DFT results

Formula & Theory & Remark & Separation work [J/m²] \\
\hline
Ti₃Al(0001) on a PbBrF(001) substrate & r2SCAN+rVV10 & this method failed a lab check: work of separation & 1.42 \\
VH₂(111) on a Sr₂Ge(001) substrate & r2SCAN+rVV10 & this method failed a lab check: work of separation & 1.04 \\